Simulation summary

PBEsol on HSE06 geometries predicts that the chromium-indium pair (Cr<sub>i</sub>–In<sub>Si</sub>) in diamond cubic silicon (Fd-3m, cubic) (charge 0, spin 5/2, about C3v symmetry, nucleus: Si with 3 Si at 2.33 to 2.37 Å, 1 In at 2.60 Å and 1 Cr at 2.81 Å, 2.81 Å from the atom with the most spin, mean of 3 alike) (remark: the isotropic part lacks core polarization) has an isotropic ²⁹Si hyperfine parameter A<sub>iso</sub> of 0.46 MHz and an axial component b of the ²⁹Si hyperfine tensor (A∥ = a + 2b) of -1.72 MHz. DD-PBE0 on HSE06 geometries gives the phosphorus-chlorine pair (P<sub>Si</sub>–Cl<sub>C</sub>) in 4H-silicon carbide (4H polytype, charge -1, spin 1/2, on the hexagonal site of C and the quasi-cubic site of Si, about C1 symmetry, nucleus: Si with 3 C at 1.83 to 1.84 Å and 1 Cl at 2.41 Å, with the most spin) (remark: the isotropic part lacks core polarization) an isotropic ²⁹Si hyperfine parameter A<sub>iso</sub> of -81.2 MHz and an axial component b of the ²⁹Si hyperfine tensor (A∥ = a + 2b) of -39.1 MHz. DD-PBE0 on HSE06 geometries predicts that interstitial vanadium (V, which isn't a vacancy) in zinc-blende SiGe (F-43m) (an ordered alloy, charge +1, spin 2, about Td symmetry, nucleus: Si with 4 Ge at 2.40 Å, 9.91 Å from the atom with the most spin, mean of 12 alike) (remark: the ground state is unsure; a mean over unlike nuclei or directions; the isotropic part lacks core polarization) has an isotropic ²⁹Si hyperfine parameter A<sub>iso</sub> of -0.60 MHz and an axial component b of the ²⁹Si hyperfine tensor (A∥ = a + 2b) of -0.04 MHz. PBEsol on HSE06 geometries predicts that the zirconium-silicon pair (Zr<sub>Hf</sub>–Si<sub>Hf</sub>) in baddeleyite-type hafnium oxide (charge +1, spin 1/2, about C1 symmetry, nucleus: Si with 5 O at 1.70 to 1.89 Å, part of the defect, 2.76 Å from the atom with the most spin) (remark: the isotropic part lacks core polarization) has an isotropic ²⁹Si hyperfine parameter A<sub>iso</sub> of 14.3 MHz and an axial component b of the ²⁹Si hyperfine tensor (A∥ = a + 2b) of -0.48 MHz.